1. trigonal InCu2ScO4 [P-3m1], +1% biaxial strain in the (0001) plane: DFT-LDA E_strain 1.506 meV atom⁻¹, average in-plane normal stress (+ tensile, − compressive) 2.122 GPa